Calculated properties

rhombohedral HgMg4O5 (R-3m, #166); r2SCAN; E_f: -2.44 eV per atom
orthorhombic SrLiP (Pnma, #62), gap: HSE06, wavelength: 589, thickness: 500; r2SCAN+rVV10 with independent particles and HSE06's gap; high-frequency dielectric constant ε∞ in the independent-particle approximation: 7.07
trigonal La2SbH3 (P-3m1, #164), temperature: 300, bands: hse06, carriers: holes, doping: 19; phonons at Γ and the response to a field (r2SCAN); static dielectric constant used in AMSET: 30.2; polar phonon effective energy ħω_eff: 55 meV
TlAlS2 (I-4m2); r2SCAN+rVV10; E_f: -0.99 eV per atom